Simulation summary

According to DFT-HSE06, the yttrium gallium nitride YGa3N4 in Pm-3m, cubic has a calculated minimum direct band gap of 0.292 eV.